DFT-r2SCAN predicts that Y2TeO6 (I-42m) has an average electron effective mass of 0.68 m₀.
DFT-HSE06 predicts that ordered Sr$_{0.8}$Ba$_{0.2}$S (I4/m) has a calculated direct gap E$_g$,dir of 3.526 eV.
MACE-MPA-0+D3(BJ) (machine-learned potential) predicts that HgAlInSe2Te2 (C2) has a formation energy per atom of -0.43 eV atom⁻¹.
PET-OMat-S (machine-learned potential) gives HfMo2Si3C6 (P3m1) a polycrystalline shear modulus in the Voigt-Reuss-Hill approximation of 62.65 GPa, a VRH-averaged elastic modulus E of 169.1 GPa, an elastic stiffness constant C$_{11}$ of 306.8 GPa, an elastic stiffness constant C$_{12}$ of 120.3 GPa, an elastic stiffness constant C$_{13}$ of 113.5 GPa and an elastic stiffness constant C$_{33}$ of 389.0 GPa.
DFT-PBEsol gives lithium calcium magnesium fluoride (Li$_2$CaMgF$_6$) (R3) an elastic stiffness constant C$_{33}$ of 80.99 GPa, an elastic stiffness constant C$_{44}$ of 35.82 GPa, a Poisson's ratio (Hill) of 0.254, a v$_L$ (polycrystal) of 5.896 km s⁻¹, a polycrystalline transverse sound velocity of 3.384 km s⁻¹ and an elastic-constant Debye temperature T$_D$ of 502.0 K.
HLE17 gives Ir$_3$Co$_4$Rh intermetallic (P4mm) a magnetization M of 1.15 μB/atom.
PET-MAD-S 1.6 (machine-learned potential) predicts that K8NaLi3As4 (Imm2) has a polycrystalline shear modulus in the Voigt-Reuss-Hill approximation of 10.11 GPa, a VRH-averaged elastic modulus E of 25.20 GPa, a Poisson's ratio (Hill) of 0.246, a v$_L$ (polycrystal) of 3.658 km s⁻¹, a polycrystalline transverse sound velocity of 2.123 km s⁻¹ and an elastic-constant Debye temperature T$_D$ of 224.8 K.
DFT-PBEsol gives NiAgPt intermetallic (Imma) (at 4.5 GPa) a cell volume per atom of 13.9 Å3/atom.
DFT-PBEsol predicts that zinc tin sulfide (ZnSnS) (P2$_1$/m) has a cell volume per atom of 21.6 Å3/atom.
DFT-PBEsol predicts that CaMn2Sb2 (P-3m1) (+3% biaxial strain in the (0001) plane, other dimensions held) (remark: not the ground state; doubtful) has a strain energy of 10.70 meV per atom.
HSE12s predicts that Ta$_2$W$_3$Ni intermetallic (C2) (at 8 GPa) has a near-Fermi-level density of states (DOS, window half-width ≈ 0.2 eV) of 0.755 states/eV per atom.
DFT-PBEsol predicts that tin silicide (SnSi$_2$) (Pmna) (+2% uniaxial strain along [010]) has a calculated band-gap energy of 0.00 eV.
DFT (LDA) predicts that Sr$_2$HgPBi (P2$_1$/m) has a cell volume per atom of 30.0 Å3/atom.
PET-MAD-S 1.6 (machine-learned potential) gives BeHg$_5$S$_4$Te$_2$ (P3m1) a B$_0$ of 51 GPa.
rVV10 gives TaW$_3$S$_4$Se$_4$ (Imm2) (remark: without LO-TO splitting) a highest optical phonon frequency at Γ of 380 cm-1.
DFT-r2SCAN gives tantalum molybdenum telluride (TaMo$_3$Te$_8$) (Imm2) a calculated band-gap energy of 0.00 eV.